DFT results

SrMoO3 [C2/m] by r2SCAN → cell parameter a 7.928 angstrom, b 7.945 angstrom, c lattice constant 5.614 angstrom, D_calc 6.142 g cm⁻³, ⟨dNN⟩ 2.138 angstrom, cell angle beta (conventional cell) 134.9 °; vs measured: SrMoO3 (cubic perovskite, Pm-3m): density 6.127 g/cm³ (theoretical density)
Sc2SSe2 [C2/m] by r2SCAN → cell parameter a 6.522 angstrom, b 11.45 angstrom, c lattice constant 6.486 angstrom, D_calc 4.018 g cm⁻³, ⟨dNN⟩ 2.618 angstrom, cell angle beta (conventional cell) 107.2 °
L12 Fe3Ge by r2SCAN → cell parameter a 3.666 angstrom, D_calc 8.095 g cm⁻³, ⟨dNN⟩ 2.592 angstrom, d_min(Fe–first shell) 2.592 angstrom, maximum distance from Fe to its first-shell neighbors 2.592 angstrom; vs measured: a = 3.66 Å (cubic L1_2 (ε1))
AlScIn2N4 [Cmmm] by r2SCAN → cell parameter a 6.345 angstrom, b 8.955 angstrom, c lattice constant 3.187 angstrom, D_calc 6.558 g cm⁻³, ⟨dNN⟩ 2.187 angstrom
ScPdP [P-62m] by r2SCAN → cell parameter a 6.602 angstrom, c lattice constant 3.777 angstrom, D_calc 6.372 g cm⁻³, ⟨dNN⟩ 2.541 angstrom
ordered SnTeS0.25Se0.75 [Cm] by rVV10 → cell parameter a 14.56 angstrom, b 8.467 angstrom, c lattice constant 5.664 angstrom, D_calc 5.969 g cm⁻³, ⟨dNN⟩ 2.874 angstrom, cell angle beta (conventional cell) 92.47 °
Ga2SeTe2 [Imm2], +2% (001) biaxial strain by r2SCAN → cell parameter a 4.230 angstrom, b 12.46 angstrom, c lattice constant 5.866 angstrom, D_calc 5.087 g cm⁻³, ⟨dNN⟩ 2.483 angstrom, d_min(Te–first shell) 2.660 angstrom
Ba2RuH6 [Fm-3m] by HSE06 → cell parameter a 8.010 angstrom, D_calc 4.935 g cm⁻³, ⟨dNN⟩ 1.975 angstrom